crystal & system & functional & remark & isotropic hyperfine constant a(²⁹Si) [MHz] & axial component b of the ²⁹Si hyperfine tensor (A∥ = a + 2b) [MHz] \\
\hline
Si & magnesium substitutional, charge 0, spin 1, about C3v symmetry, nucleus: Si with 3 Si at 2.33 Å and 1 Mg at 2.49 Å, 4.18 Å from the atom with the most spin & DD-PBE0 on HSE06 geometries & rough, as it's sensitive to the k-mesh; the isotropic part lacks core polarization & 5.28 & 0.38 \\